CuCr2Te4 (Fd-3m): calculated and measured properties

Density: calculated: r2SCAN+rVV10 6.51 g/cm³; r²SCAN 6.41 g/cm³; PBE 6.39 g/cm³ | lab: 6.67 g/cm³ (spinel)
Net moment: calculated: PBE 0.779 μB/atom; r2SCAN+rVV10 0.78 μB/atom; r²SCAN 0.783 μB/atom | lab: 0.704 μB (saturation moment per atom, normal spinel)